Q: What does DFT-r2SCAN give for Pd3PtB (Imma, No. 74)?
A: The permittivity at 633 nm (ε1) is -8.7 and the permittivity at 633 nm (ε2) is 17.

Task: estimate the DFT-r2SCAN result for CaGaTeO6 (P-31c, No. 163).
Answer: nearest neighbours (Te–O) 1.92 Å, nearest neighbours (Ga–O) 1.98 Å and nearest neighbours (Ca–O) 2.37 Å